Calculated properties

hydroxylated α-cristobalite SiO₂(101) (single silanols, 4.9 OH/nm²), adsorbed product of the step O-SiMe2(NMe2)* + O3 → O-SiMe(NMe2)(OOOMe)* (earlier: SiMe2(NMe2)2 binds at O-H and loses NMe2 as HNMe2), 0.61 nm⁻² coverage by r²SCAN on r²SCAN+rVV10 geometries (remark: the product may have lower forms) → shift of the vacuum level by the adsorbate (relative to the adsorbate-free surface) -0.02 eV